Calculations on MnAl2Te4 (space group P-42m) with r²SCAN+rVV10 shifted to the HSE06 gap yield a n(0) of 2.62, a high-frequency relative permittivity of 6.87, a refractive index at a wavelength of 589 nm of 2.88, a long-wavelength Δn of 0.034, a birefringence at 589 nm of 0.040 and a direct optical absorption onset E_onset at 1 μm⁻¹ of 2.24 eV. With r²SCAN+U shifted to the HSE06 gap, we obtain for Ca9Y3Co4O24 (space group P1, #1) a n(0) of 2.60, a high-frequency relative permittivity of 6.77, a refractive index at a wavelength of 589 nm of 3.11, a long-wavelength Δn of 0.475, a birefringence at 589 nm of 0.801 and a direct optical absorption onset E_onset at 1 μm⁻¹ of 1.54 eV. With r²SCAN shifted to the HSE06 gap, we obtain for RbSr2Nb3O10 (space group P4/mmm, #123) a n(0) of 2.02, a high-frequency relative permittivity of 4.09, a refractive index at a wavelength of 589 nm of 2.08, a long-wavelength Δn of 0.042, a birefringence at 589 nm of 0.036 and an Abbe value of 26. With r²SCAN+rVV10 shifted to the HSE06 gap, we obtain for SnP2H8Br6 (space group Fm-3m, #225) a n(0) of 1.92, a high-frequency relative permittivity of 3.69, a refractive index at a wavelength of 589 nm of 2.00, a direct optical absorption onset E_onset at 1 μm⁻¹ of 2.74 eV, a computed absorption edge offset above E_g of 0.36 eV and a direct optical absorption onset E_onset at 10 μm⁻¹ of 3.74 eV. Calculations on C2H7BF4N4O (space group P21/c, #14) with r²SCAN+rVV10 shifted to the HSE06 gap yield a n(0) of 1.54, a high-frequency relative permittivity of 2.36, a refractive index at a wavelength of 589 nm of 1.55, a long-wavelength Δn of 0.165, a birefringence at 589 nm of 0.174 and an Abbe value of 52. Calculations on NiAu2F8 (space group P21/c, #14) with r²SCAN+U shifted to the HSE06 gap yield a n(0) of 1.73, a high-frequency relative permittivity of 2.99, a refractive index at a wavelength of 589 nm of 1.76, a long-wavelength Δn of 0.254, a birefringence at 589 nm of 0.277 and an Abbe value of 29. Calculations on AgRuBrCl6 (space group P1, #1) with r²SCAN+rVV10 shifted to the HSE06 gap yield a n(0) of 2.54, a high-frequency relative permittivity of 6.46, a long-wavelength Δn of 0.500, a birefringence at 589 nm of 1.783, a direct optical absorption onset E_onset at 1 μm⁻¹ of 1.34 eV and a computed absorption edge offset above E_g of 0.11 eV. With r²SCAN+rVV10 shifted to the HSE06 gap, we obtain for Y2NICl2 (space group C2/m) a n(0) of 2.02, a high-frequency relative permittivity of 4.08, a refractive index at a wavelength of 589 nm of 2.09, a long-wavelength Δn of 0.035, a birefringence at 589 nm of 0.036 and an Abbe value of 20. Calculations on ZnV3O8 (space group Iba2, #45) with r²SCAN+U shifted to the HSE06 gap yield a n(0) of 2.17, a high-frequency relative permittivity of 4.71, a refractive index at a wavelength of 589 nm of 2.26, a long-wavelength Δn of 0.086, a birefringence at 589 nm of 0.099 and an Abbe value of 16. With r²SCAN shifted to the HSE06 gap + SOC, we obtain for BiGeSbO6 (space group P-31c, #163) a n(0) of 2.14, a high-frequency relative permittivity of 4.57, a refractive index at a wavelength of 589 nm of 2.22, a long-wavelength Δn of 0.013, a birefringence at 589 nm of 0.021 and an Abbe value of 19. Calculations on CsBiGeS4 (space group P21/c) with r²SCAN+rVV10 shifted to the HSE06 gap yield a n(0) of 2.47, a high-frequency relative permittivity of 6.12, a refractive index at a wavelength of 589 nm of 2.66, a long-wavelength Δn of 0.124, a birefringence at 589 nm of 0.180 and an Abbe value of 9.4. Calculations on K3NaTe2O8 (space group P-3m1, #164) with r²SCAN shifted to the HSE06 gap yield a n(0) of 1.67, a high-frequency relative permittivity of 2.78, a refractive index at a wavelength of 589 nm of 1.69, a long-wavelength Δn of 0.035, a birefringence at 589 nm of 0.036 and an Abbe value of 35. With r²SCAN+rVV10 shifted to the HSE06 gap, we obtain for CaEuI4 (space group P2/m, #10) a n(0) of 1.86, a high-frequency relative permittivity of 3.47, a refractive index at a wavelength of 589 nm of 1.91, a long-wavelength Δn of 0.039, a birefringence at 589 nm of 0.054 and an Abbe value of 21. Calculations on EuNpO3 (space group Pnma, #62) with r²SCAN shifted to the HSE06 gap yield a n(0) of 2.52, a high-frequency relative permittivity of 6.35, a refractive index at a wavelength of 589 nm of 2.80, a long-wavelength Δn of 0.045, a birefringence at 589 nm of 0.163 and a direct optical absorption onset E_onset at 1 μm⁻¹ of 1.62 eV. Calculations on CuInTi4Se8 (space group R3m, #160) with r²SCAN shifted to the HSE06 gap yield a n(0) of 3.50, a high-frequency relative permittivity of 12.3, a refractive index at a wavelength of 589 nm of 3.23, a long-wavelength Δn of 0.077, a birefringence at 589 nm of 0.368 and a direct optical absorption onset E_onset at 1 μm⁻¹ of 1.16 eV. With r²SCAN shifted to the HSE06 gap, we obtain for zinc iodate (Zn(IO3)2) (space group P21, #4) a n(0) of 2.00, a high-frequency relative permittivity of 3.98, a refractive index at a wavelength of 589 nm of 2.05, a long-wavelength Δn of 0.188, a birefringence at 589 nm of 0.207 and an Abbe value of 27. With r²SCAN shifted to the HSE06 gap, we obtain for K2Al2O3F2 (space group C2/m, #12) a n(0) of 1.48, a high-frequency relative permittivity of 2.18, a refractive index at a wavelength of 589 nm of 1.49, a long-wavelength Δn of 0.006, a birefringence at 589 nm of 0.006 and an Abbe value of 71. With r²SCAN+U shifted to the HSE06 gap, we obtain for NiSn(BO3)2 (space group R-3) a n(0) of 1.83, a high-frequency relative permittivity of 3.34, a refractive index at a wavelength of 589 nm of 1.85, a long-wavelength Δn of 0.085, a birefringence at 589 nm of 0.089 and an Abbe value of 52. With r²SCAN shifted to the HSE06 gap, we obtain for ZnPdF6 (space group R-3, #148) a n(0) of 1.85, a high-frequency relative permittivity of 3.42, a refractive index at a wavelength of 589 nm of 1.91, a long-wavelength Δn of 0.034, a birefringence at 589 nm of 0.041 and an Abbe value of 18. Calculations on alpha-Bi4(P2Se6)3 with r²SCAN+rVV10 shifted to the HSE06 gap yield a n(0) of 3.07, a high-frequency relative permittivity of 9.41, a refractive index at a wavelength of 589 nm of 3.63, a long-wavelength Δn of 0.233, a birefringence at 589 nm of 0.378 and a direct optical absorption onset E_onset at 1 μm⁻¹ of 2.20 eV. With r²SCAN+rVV10 shifted to the HSE06 gap, we obtain for Fr2NiP2 (space group Cmcm, #63) a n(0) of 2.62, a high-frequency relative permittivity of 6.86, a refractive index at a wavelength of 589 nm of 3.27, a long-wavelength Δn of 0.317, a birefringence at 589 nm of 0.925 and a direct optical absorption onset E_onset at 1 μm⁻¹ of 1.96 eV. In experiments on SrWO4 (I41/a), the refractive index is 1.8719 (at 589 nm, along c). Calculations on strontium tungstate (SrWO4) (space group Cmc21, #36) with r²SCAN shifted to the HSE06 gap yield a n(0) of 2.14, a high-frequency relative permittivity of 4.58, a refractive index at a wavelength of 589 nm of 2.21, a long-wavelength Δn of 0.036, a birefringence at 589 nm of 0.035 and an Abbe value of 21. With r²SCAN shifted to the HSE06 gap + SOC, we obtain for zinc-blende beryllium polonide a n(0) of 2.92, a high-frequency relative permittivity of 8.55, a refractive index at a wavelength of 589 nm of 3.33, a direct optical absorption onset E_onset at 1 μm⁻¹ of 1.78 eV, a computed absorption edge offset above E_g of 0.33 eV and a direct optical absorption onset E_onset at 10 μm⁻¹ of 2.78 eV. Calculations on Na2TiV2Se6 (space group P-1) with r²SCAN shifted to the HSE06 gap yield a n(0) of 3.76, a high-frequency relative permittivity of 14.2, a refractive index at a wavelength of 589 nm of 2.63, a long-wavelength Δn of 1.824, a birefringence at 589 nm of 0.467 and a direct optical absorption onset E_onset at 1 μm⁻¹ of 0.70 eV. With r²SCAN+rVV10 shifted to the HSE06 gap, we obtain for Rb3CaPb2Cl9 (space group P-3m1, #164) a n(0) of 1.77, a high-frequency relative permittivity of 3.13, a refractive index at a wavelength of 589 nm of 1.82, a long-wavelength Δn of 0.007, a birefringence at 589 nm of 0.008 and an Abbe value of 22. Calculations on NaPb2LaCl8 (space group P2/m, #10) with r²SCAN+rVV10 shifted to the HSE06 gap yield a n(0) of 1.86, a high-frequency relative permittivity of 3.48, a refractive index at a wavelength of 589 nm of 1.91, a long-wavelength Δn of 0.046, a birefringence at 589 nm of 0.049 and an Abbe value of 25. With r²SCAN shifted to the HSE06 gap, we obtain for SrZnBiH (space group P3m1, #156) a n(0) of 3.34, a high-frequency relative permittivity of 11.2, a refractive index at a wavelength of 589 nm of 3.81, a long-wavelength Δn of 0.605, a birefringence at 589 nm of 0.695 and a direct optical absorption onset E_onset at 1 μm⁻¹ of 1.15 eV. With r²SCAN shifted to the HSE06 gap, we obtain for Sr4SnO6 (space group R-3c, #167) a n(0) of 1.86, a high-frequency relative permittivity of 3.47, a refractive index at a wavelength of 589 nm of 1.89, a long-wavelength Δn of 0.022, a birefringence at 589 nm of 0.023 and an Abbe value of 39. With r²SCAN shifted to the HSE06 gap, we obtain for Y3BiO3 (space group C2/m, #12) a n(0) of 2.98, a high-frequency relative permittivity of 8.90, a refractive index at a wavelength of 589 nm of 3.10, a long-wavelength Δn of 0.716, a birefringence at 589 nm of 0.666 and a direct optical absorption onset E_onset at 1 μm⁻¹ of 1.29 eV. With r²SCAN shifted to the HSE06 gap, we obtain for CePuO5 (space group C2/c, #15) a n(0) of 2.31, a high-frequency relative permittivity of 5.35, a refractive index at a wavelength of 589 nm of 2.56, a long-wavelength Δn of 0.166, a birefringence at 589 nm of 0.349 and a direct optical absorption onset E_onset at 1 μm⁻¹ of 2.42 eV. With r²SCAN shifted to the HSE06 gap + SOC, we obtain for Rb2KAu3Bi2 (space group R-3m, #166) a n(0) of 3.27, a high-frequency relative permittivity of 10.7, a refractive index at a wavelength of 589 nm of 4.28, a long-wavelength Δn of 0.041, a birefringence at 589 nm of 0.423 and a direct optical absorption onset E_onset at 1 μm⁻¹ of 1.30 eV. With r²SCAN+rVV10 shifted to the HSE06 gap, we obtain for CuBrCl (space group Cm, #8) a n(0) of 2.27, a high-frequency relative permittivity of 5.15, a refractive index at a wavelength of 589 nm of 2.71, a long-wavelength Δn of 0.828, a birefringence at 589 nm of 1.529 and a direct optical absorption onset E_onset at 1 μm⁻¹ of 2.39 eV.